DFT results

## SnAg3(100) surface (No. 59), film 9.6 angstroms in thickness
DFT (PBEsol) results
mean distance to the nearest neighbour: 2.902 Å
distance between the film's outermost nuclei: 7.296 Å
shortest distance between two atoms: 2.884 Å

## Lu2O3 (P-3m1), (0001) surface, 16.9 Å film
DFT (PBEsol) results
mean distance to the nearest neighbour: 2.196 Å
distance between the film's outermost nuclei: 15.41 Å
shortest distance between two atoms: 2.121 Å

## CoRh(001) surface (No. 12), film 7.9 angstroms in thickness
DFT (PBEsol) results
density of states within about 0.2 eV of the Fermi level: 1.454 states/eV per atom
spin polarisation near the Fermi level: -32.60 %
largest spin moment on one atom: 1.922 μB

## MoPBr (No. 186), sheet, number of layers: 3
PBE+D3(BJ) results
mean distance to the nearest neighbour: 2.494 Å
height between the outermost atoms: 15.80 Å
mean spacing of the layers: 6.188 Å

## SnZnMgGeN4 (No. 1)
DFT (PBE) results
mean distance from Mg to its 4 nearest neighbours: 2.101 Å

## iron triantimonide skutterudite, point defect Ag_Fe, site fraction 1/8
DFT-LDA results
remark: doubtful: it includes the strain energy of another functional's geometry
substitution energy: 0.24 eV

## chalcopyrite copper thiogallate(110) surface, film 7.5 angstroms in thickness
PBEsol+D3 results
ionization potential: 5.43 eV

## CuPt-ordered GaInSb2(11-20) surface, film 6.8 angstroms in thickness
PBE+D3 results
calculated smallest direct gap: 0.466 eV
experiment: bulk Ga0.5In0.5Sb (alloy, F-43m): band gap 0.43 eV

## lithium aluminum disulfide (LiAlS2) (No. 156), (11-20) surface, film 11.3 angstroms in thickness
r2SCAN meta-GGA results
remark: doubtful: it includes the strain energy of another functional's geometry
surface energy: 0.33 J/m²

## Na4SeSO8 (No. 22)
DFT (PBE) results
mean electronic relative permittivity: 2.349
long-wavelength refractive index (mean over directions): 1.532

## NbTaP2(010) surface (No. 7), film 4.7 angstroms in thickness
PET-OMat-S (machine-learned potential) results
surface energy: 2.00 J/m²

## Na4MgTe2BrCl (I4mm)
PET-MAD-S 1.6 (machine-learned potential) results
formation energy: -1.38 eV per atom

## Si3CGe2 (No. 44), point defect Ga_Si (next to 2 C), ε_biaxial = +1.6%, strain plane (001) in the ordered-cell basis, Ga doping level 16.7%
DFT (PBE) results
density of states within about 0.4 eV of the Fermi level: 0.197 states/eV per atom

## Zn2Cd2TeSe3 (No. 42)
MACE-MPA-0+D3(BJ) (machine-learned potential) results
bulk modulus: 51 GPa

## C54 TiSi2 (Fddd), (100) surface, 6.0 Å film
DFT (PBE) results
surface energy: 2.11 J/m²

## ditantalum pentoxide (Ta2O5) (No. 10), point defect N_O (site 1 of 3), site fraction 1/20
DFT (PBE) results
net spin moment of the cell: 1 μB
largest spin moment on one atom: 0.505 μB

## Co2Pd4Si3 (No. 38)
SevenNet-0 (machine-learned potential) results
formation energy: -0.61 eV per atom

## CSi2 (Cm)
DFT (PBEsol) results
volume: 13.3 Å³ per atom

## Al2Ga2P3As(010) surface (No. 8), film 9.8 angstroms in thickness
HSE06@PBE results
calculated band gap: 2.24 eV

## K2NiF4-type rubidium tetrachlorocadmate(100) surface, film 5.2 angstroms in thickness
DFT (PBEsol) results
mean distance to the nearest neighbour: 2.737 Å
distance between the film's outermost nuclei: 3.708 Å
shortest distance between two atoms: 2.513 Å

## MoSeTe (No. 186), sheet, number of layers: 2
rev-vdW-DF2 results
remark: doubtful
ionization potential: 4.45 eV

## Ga2AlPAs2 (Cm)
SCAN results
hole mass (harmonic mean over directions): 0.196 m_e

## TiMoNi4 (C2/m), (110) surface, 7.5 Å film
DFT (PBE) results
calculated band gap: 0.00 eV

## Al3GaIn2P3As3 (No. 8)
DFT (PBEsol) results
bulk modulus: 72 GPa